Computed values

Task: estimate the HSE06 result for the ordered Ga$_{0.25}$Al$_{0.75}$P$_{0.75}$As$_{0.25}$(11$\bar{2}$0) surface (P3m1, no. 156) (thickness t = 3.9 Å).
Answer: mean distance to the nearest neighbour 2.306 Å, distance between the film's outermost nuclei 2.562 Å and shortest distance between two atoms 2.287 Å

As measured, undoped Al2O3 (θ, C2/m) has a band gap of 7.4 eV.
Q: What does r2SCAN+D3(BJ) give for a H dopant on an O site (HO) (site 1 of 3) in θ-Al$_{2}$O$_{3}$ (2.78% H doping)?
A: The calculated widest gap near the Fermi level is 4.574 eV and the calculated gap between filled and empty levels is 1.024 eV.

Task: estimate the LDA result for the Cs$_{2}$SiH$_{6}$(110) surface (Fm$\bar{3}$m, no. 225) (thickness t = 11.8 Å).
Answer: calculated smallest direct gap 1.991 eV

Q: What does r2SCAN give for a Cd dopant on a Sc site (CdSc) in ordered Sc$_{0.25}$Ga$_{0.25}$Al$_{0.25}$In$_{0.25}$N (Pm, no. 6) (on 1 of 4 sublattice sites)?
A: The lattice constant a is 5.488 Å, the lattice constant b is 3.321 Å, the lattice constant c is 5.692 Å, the mean distance from the doped site to its 4 nearest neighbours is 2.195 Å and the change in volume per atom is 0.602 %.

Q: What does r2SCAN+SOC give for the (110) surface of Pd2AuBi (Fm-3m) (4.6 Å film) (remark: doubtful)?
A: The density of states within about 0.2 eV of the Fermi level is 0.720 states/eV per atom.

Q: What does r2SCAN give for Ga substituting for Zn (site 2 of 2) in Cd2Hg3Zn3Te8 (P-4) (1 in 6) (remark: doubtful)?
A: The substitution energy is 0.82 eV.

Q: What does PBEsol give for a Sn dopant on a Sb site (SnSb) (next to 4 Ga) in Ga$_{2}$AlSb$_{3}$ (P31m, no. 157) (on 1 of 18 sublattice sites) (remark: doubtful)?
A: The substitution energy is 0.50 eV.

Task: estimate the LDA result for a neutral B vacancy (VB) in Co$_{4}$B$_{6}$O$_{13}$ (I$\bar{4}$3m, no. 217) (46 atoms per supercell, pure elements as reference) (remark: not the ground state; doubtful: it includes the strain energy of another functional's geometry).
Answer: formation energy 7.39 eV

Task: estimate the MS-B86bl result for the SrAu$_{2}$AgZn$_{2}$(10$\bar{1}$0) surface (P$\bar{3}$m1, no. 164) (thickness t = 3.9 Å) (remark: doubtful: it includes the strain energy of another functional's geometry).
Answer: surface energy 0.92 J/m²

Task: estimate the r2SCAN+SOC result for the ordered Ta$_{0.5}$Nb$_{0.5}$C(001) surface (I4$_{1}$/amd, no. 141) (thickness t = 8.9 Å).
Answer: work function 3.55 eV

Task: estimate the PBEsol+D3(BJ) result for a N dopant on an O site (NO) (1-fold site) in SeO$_{2}$ (P2$_{1}$2$_{1}$2$_{1}$, no. 19) (on 1 of 16 sublattice sites).
Answer: calculated gap between filled and empty levels 0.518 eV

Task: estimate the HSE06+D3(BJ) result for a N dopant on a Te site (NTe) (next to 3 Sb) in BiSb$_{2}$Te$_{3}$ (P$\bar{3}$m1, no. 164) (on 1 of 18 sublattice sites) (remark: doubtful: it includes the strain energy of another functional's geometry).
Answer: substitution energy 2.46 eV

Q: What does SevenNet-l3i5 (machine-learned potential) give for Ruddlesden-Popper Rb$_{3}$Cd$_{2}$Cl$_{7}$?
A: The lowest optical phonon at the zone centre (negative if imaginary) is 23.93 cm⁻¹.

Q: What does HSE06 give for Tl$_{2}$GeF$_{6}$ (Fm$\bar{3}$m, no. 225)?
A: The calculated band gap is 6.02 eV.

Task: estimate the MACE-MPA-0 (machine-learned potential) result for Fe$_{12}$PdPt$_{3}$ (Im$\bar{3}$m, no. 229).
Answer: bulk modulus 160 GPa

Q: What does PBEsol give for the MgAg$_{8}$In$_{2}$(110) surface (C2/m, no. 12) (thickness t = 8.1 Å)?
A: The density of states within about 0.2 eV of the Fermi level is 0.313 states/eV per atom.